Simulation summary

Formula; Functional; Result
cubic VH2(111)/orthorhombic Cu3Ge(100) junction; r2SCAN+rVV10; "work of separation 1.92 J m⁻²; closest atomic contact across the interface 1.76 Å; contact potential difference (CPD) -0.43 eV"
orthorhombic GeS(001)/HfO2(010) [Pbca] junction; r2SCAN+rVV10; "work of separation 0.51 J m⁻²; closest atomic contact across the interface 2.16 Å; dipole-induced potential shift at the interface -0.27 eV"